First-principles data

[HSE] Sr3Ag2Cd2P4 [P-3m1]: formation energy from the elements = -0.8 eV atom⁻¹
[HSE] AuIn [I4_1/amd]: near-Fermi-level density of states (DOS, window half-width ≈ 0.2 eV) = 0.333 states/eV per atom, average Fermi velocity = 12.07 10⁵ m/s
[PET-MAD-S 1.6 (machine-learned potential)] SrZn3Si [I4mm] (remark: without LO-TO splitting): top zone-centre optical mode = 278 cm^-1
[HSE03] Ta4Cr [R-3m]: near-Fermi-level density of states (DOS, window half-width ≈ 0.2 eV) = 0.905 states/eV per atom
[evGW0@r2SCAN] half-Heusler TiPtGe, +3% biaxial strain in the (110) plane, other dimensions held: calculated Eg (direct) = 2.061 eV
[r2SCAN+SOC] Ti4GaAlN2 [P-6m2]: formation energy from the elements = -1.3 eV atom⁻¹
[HSE] Ru2GeO [R3m]: near-Fermi-level density of states (DOS, window half-width ≈ 0.2 eV) = 0.443 states/eV per atom, average Fermi velocity = 3.900 10⁵ m/s
[r²SCAN] TaNb3V4Al4 [Pmm2]: a-axis lattice constant = 4.933 angstrom, cell length b = 5.130 angstrom, c = 7.357 angstrom, volumetric mass density = 6.880 g/cm3, mean nearest-neighbor separation = 2.649 angstrom, minimum distance from Al to its nearest neighbors = 2.557 angstrom